Simulation summary

r2SCAN+rVV10 predicts that the band of the bend of OH bonded to Si (mixed with the Si-O stretch of OH bonded to Si; motion of the slab's own bonds; one mode per cell) at the reacting site after the step O-H* + SiCl4 → O-SiCl3* + HCl on amorphous SiO2 surface with 4.1 OH groups per nm² (1.5 nm² cell) (remark: one small patch, and a learned potential made the glass; the product may have lower forms; less sure, as it couples to atoms that were held) has an assigned motion's contribution to the vibrational band of 42 %.

r2SCAN+rVV10 gives the band of the rock of CH3 bonded to C (mixed with the C-C stretch of CH3 bonded to C; rock of CH3 bonded to N; the 4th highest in wavenumber of 4 such; 2 modes per cell) at the reacting site after the step Si-H* + Hf(NEtMe)4 → Si-Hf(NEtMe)3* + HNEtMe on 2×1-reconstructed (100) face of silicon with one hydrogen atom chemisorbed on every dimer atom (1.2 nm² cell) (remark: the product may have lower forms) an assigned motion's contribution to the vibrational band of 22 %.

r2SCAN+rVV10 predicts that the band of the torsion of OH bonded to Hf (mixed with the bend of OH bonded to Hf; 2 modes per cell) at the reacting site after the step Mo(CO)6 → Mo(CO)5* + CO on OH-covered monoclinic HfO2(-111) (2.3 terminal OH nm⁻², 2.3 bridging OH nm⁻²) (1.3 nm² cell) (remark: the product may have lower forms; less sure, as it couples to atoms that were held) has an assigned motion's contribution to the vibrational band of 62 %.

r2SCAN+rVV10 gives the band of the rock of CH3 bonded to N (mixed with the antisymmetric Hf-N stretch of N bonded to two C and Hf; the 3rd highest in wavenumber of 3 such; 2 modes per cell) at the reacting site after the step N-H* + Hf(NMe2)4 → N-Hf(NMe2)3* + HNMe2 on β-Si3N4(0001) with 6.0 NH2 and 6.0 NH per nm² (1.5 nm² cell) (remark: the product may have lower forms) an assigned motion's contribution to the vibrational band of 33 %.